First-principles data

Task: estimate the DFT-PBE result for Ni2BaAs2 (space group C2/m, #12).
Answer: cell parameter a 12.36 angstrom, b-axis lattice constant 4.182 angstrom, unit-cell edge length c 4.207 angstrom, density 6.551 g/cc, mean NN distance 2.567 angstrom and lattice angle β of the conventional cell 109.4 °

Task: estimate the r2SCAN+rVV10 result for N substituting for O (site 2 of 3) in MoO3-II (space group P21/m) (1 in 24).
Answer: cell parameter a 3.886 angstrom, b-axis lattice constant 3.690 angstrom, unit-cell edge length c 7.106 angstrom, mean distance between the dopant and its 2 nearest neighbours 1.990 angstrom and lattice volume change on a per-atom basis 0.366 %